DFT results

DFT-r2SCAN predicts that monoclinic Ba3Au2Ga4 in #12 has a Ga 4p electron count per atom (filled states) of 2.7 and a centre of gravity of the occupied Ga 4p states with respect to the Fermi energy of -2.12 eV.
DFT-r2SCAN predicts that cubic Ba4LaTa3O12 in #229 has a Ta 5d electron count per atom (filled states) of 2.6, a centre of gravity of the occupied Ta 5d states with respect to the Fermi energy of -6.21 eV, an O 2p electron count per atom (filled states) of 5.0 and a centre of gravity of the occupied O 2p states with respect to the Fermi energy of -5.92 eV.